Relaxed structures from a DFT study of perovskite BaZrO3 with 1 Ba vacancy and 1 O vacancy in 8 formula units; lowest arrangement found, stress-free

They can include metastable forms, forms that only their symmetry keeps from distorting, and reference structures, such as a clean host or a free molecule. Many lattices were held, and may come from another functional. Learned potentials proposed many of the starting structures, and made any amorphous part.

A crystal, started in the perovskite structure (Ba7Zr8O23), relaxed in PBEsol with the lattice free:
{"group": "Amm2", "cell": {"a": 8.383, "b": 11.773, "c": 11.739}, "sites": [["Ba", "2a", 0, 0, 0.4903], ["Ba", "2b", 0.5, 0, 0.0056], ["Ba", "2b", 0.5, 0, 0.4908], ["Ba", "4d", 0, 0.2365, 0.2411], ["Ba", "4e", 0.5, 0.2423, 0.2471], ["O", "2a", 0, 0, 0.2565], ["O", "2a", 0, 0, 0.7423], ["O", "2b", 0.5, 0, 0.2506], ["O", "4d", 0, 0.2381, 0.5055], ["O", "4e", 0.5, 0.2445, 0.501], ["O", "8f", 0.2464, 0.1243, 0.3746], ["O", "8f", 0.2566, 0.1316, 0.1296], ["O", "8f", 0.2713, 0.1206, 0.6281], ["O", "8f", 0.2853, 0.1242, 0.8696], ["Zr", "4c", 0.2322, 0, 0.7521], ["Zr", "4c", 0.2471, 0, 0.2444], ["Zr", "8f", 0.2514, 0.248, 0.9972]]}

A crystal, started in the perovskite structure (Ba7Zr8O23), relaxed in r2SCAN+rVV10 with the lattice free:
{"group": "Amm2", "cell": {"a": 8.409, "b": 11.812, "c": 11.777}, "sites": [["Ba", "2a", 0, 0, 0.4915], ["Ba", "2b", 0.5, 0, 0.0063], ["Ba", "2b", 0.5, 0, 0.4905], ["Ba", "4d", 0, 0.2381, 0.2431], ["Ba", "4e", 0.5, 0.2419, 0.2476], ["O", "2a", 0, 0, 0.257], ["O", "2a", 0, 0, 0.7436], ["O", "2b", 0.5, 0, 0.25], ["O", "4d", 0, 0.2391, 0.5031], ["O", "4e", 0.5, 0.2451, 0.5011], ["O", "8f", 0.2474, 0.1246, 0.3744], ["O", "8f", 0.2563, 0.1311, 0.129], ["O", "8f", 0.2688, 0.1207, 0.6279], ["O", "8f", 0.284, 0.1244, 0.8692], ["Zr", "4c", 0.2319, 0, 0.7526], ["Zr", "4c", 0.2465, 0, 0.2443], ["Zr", "8f", 0.2511, 0.2478, 0.9975]]}

A crystal, started in the perovskite structure (Ba7Zr8O23), relaxed in LDA with the lattice free:
{"group": "Amm2", "cell": {"a": 8.318, "b": 11.685, "c": 11.652}, "sites": [["Ba", "2a", 0, 0, 0.4903], ["Ba", "2b", 0.5, 0, 0.0056], ["Ba", "2b", 0.5, 0, 0.4908], ["Ba", "4d", 0, 0.2367, 0.2413], ["Ba", "4e", 0.5, 0.2423, 0.2471], ["O", "2a", 0, 0, 0.2567], ["O", "2a", 0, 0, 0.7407], ["O", "2b", 0.5, 0, 0.2509], ["O", "4d", 0, 0.2373, 0.5064], ["O", "4e", 0.5, 0.2444, 0.5007], ["O", "8f", 0.2459, 0.1241, 0.3747], ["O", "8f", 0.257, 0.1322, 0.13], ["O", "8f", 0.2726, 0.1207, 0.6278], ["O", "8f", 0.2864, 0.1243, 0.8695], ["Zr", "4c", 0.2329, 0, 0.7518], ["Zr", "4c", 0.2471, 0, 0.2444], ["Zr", "8f", 0.2514, 0.248, 0.9971]]}
